Computed values

compound & symmetry & system & functional & remark & result \\
\hline
hP12-WB2 & - & Au_W, 6.25% Au & DFT (PBEsol) & - & density of electronic states g(E) within roughly 0.4 eV on either side of the Fermi level 0.269 states/eV per atom \\
GaNi4Ta(100) surface & C2/m, #12 & 8.5 Å film & DFT (PBEsol) & - & calculated band gap Eg 0.00 eV \\
Ga3AuBa2Ge4 & P-4m2, #115 & neutral V_Ga (5-fold site), 30-atom cell & DFT (r2SCAN) & - & density of electronic states g(E) within roughly 0.4 eV on either side of the Fermi level 0.355 states/eV per atom \\
Sc3As2S & C2/m, #12 & - & PET-MAD-S 1.6 (machine-learned potential) & - & incompressibility 85 GPa \\
NbZr3C4 & Cmmm, #65 & - & DFT (LDA) & - & density of electronic states g(E) within roughly 0.4 eV on either side of the Fermi level 0.254 states/eV per atom \\
FrCdI3 & C2/m & (001) surface, 12.2 Å film & MS1 & - & calculated band gap Eg 3.62 eV \\
ZrHfBa2F12 & C222, #21 & - & SCAN+rVV10 & doubtful: it includes the strain energy of another functional's geometry & formation energy -4.24 eV per atom \\
FrNa2SbS4 & I-42m & Si substituting for Sb, 1 in 4 & DFT (PBEsol) & - & substitution energy -0.73 eV \\
CuCdAlS3 & Cm & - & DFT (PBEsol) & doubtful & hole conductivity effective mass (directional harmonic mean) 0.445 mₑ \\
AlGa2In2N5 & Cm, #8 & C_N (next to 2 Ga and 2 In), 1 in 25 & hybrid DFT (HSE06) & - & calculated widest gap in the density of states around EF 1.333 eV; calculated gap between the highest occupied and lowest unoccupied levels 1.333 eV; total spin moment per cell 1 μB; maximum atom-resolved spin moment 0.415 μB \\
Ir4CrV3Ti8 & Pm-3m, #221 & - & SOGGA11 & - & density of electronic states g(E) within roughly 0.4 eV on either side of the Fermi level 1.260 states/eV per atom; maximum atom-resolved spin moment 0.000 μB \\
AgSr2(001) surface & Pnma, #62 & 11.1 Å film & HISS & doubtful: it includes the strain energy of another functional's geometry & surface energy 0.43 J m⁻² \\